Calculated properties

- α-WC, hole carriers: r²SCAN+SOC (remark: The undoped crystal's own electrons and holes change the coefficient by 10 μV/K or more up to 10²¹ per cm³ at 300 K, up to 10²¹ at 600 K and up to 10²¹ at 900 K, and the second set's often at heavier doping and lower temperature too. Those values hang on the overlap, and on giving electrons and holes the same relaxation time. r2SCAN can close a real gap. HSE06 gives these bands no gap) thermoelectric power (TEP) at 600 K with doping of 1e+18 per cubic centimetre 22 μV/K, thermoelectric power (TEP) at 600 K with doping of 1e+19 per cubic centimetre 22 μV/K, thermoelectric power (TEP) at 600 K with doping of 1e+20 per cubic centimetre 22 μV/K, thermoelectric power (TEP) at 600 K with doping of 1e+21 per cubic centimetre 24 μV/K
- cubic N1 Sm1 (Fm3̄m), hole carriers: r²SCAN+SOC (remark: The undoped crystal's own electrons and holes change the coefficient by 10 μV/K or more up to 10¹⁹ per cm³ at 300 K, up to 10²⁰ at 600 K and up to 10²⁰ at 900 K, and the second set's often at heavier doping and lower temperature too. Those values, of which some even have their sign reversed, hang on the gap, and on giving electrons and holes the same relaxation time. r2SCAN usually makes a gap too narrow. In the DFT code and without spin-orbit coupling, HSE06 gives these bands a gap of 0.65 eV) thermoelectric power (TEP) at 600 K with doping of 1e+18 per cubic centimetre -90 μV/K, thermoelectric power (TEP) at 600 K with doping of 1e+19 per cubic centimetre 32 μV/K, thermoelectric power (TEP) at 600 K with doping of 1e+20 per cubic centimetre 253 μV/K, thermoelectric power (TEP) at 600 K with doping of 1e+21 per cubic centimetre 131 μV/K
- triclinic C₄H₉NaO₇ (P1̄), hole carriers: r²SCAN+SOC (remark: The holes are so heavy that they may hop rather than move in bands, which the calculation assumes) thermoelectric power (TEP) at 600 K with doping of 1e+18 per cubic centimetre 848 μV/K, thermoelectric power (TEP) at 600 K with doping of 1e+19 per cubic centimetre 650 μV/K, thermoelectric power (TEP) at 600 K with doping of 1e+20 per cubic centimetre 452 μV/K, thermoelectric power (TEP) at 600 K with doping of 1e+21 per cubic centimetre 254 μV/K
- rhombohedral Cu3 Nb1 S3 Se1 (R3m), hole carriers: HSE06+SOC thermoelectric power (TEP) at 600 K with doping of 1e+18 per cubic centimetre 653 μV/K, thermoelectric power (TEP) at 600 K with doping of 1e+19 per cubic centimetre 456 μV/K, thermoelectric power (TEP) at 600 K with doping of 1e+20 per cubic centimetre 269 μV/K, thermoelectric power (TEP) at 600 K with doping of 1e+21 per cubic centimetre 118 μV/K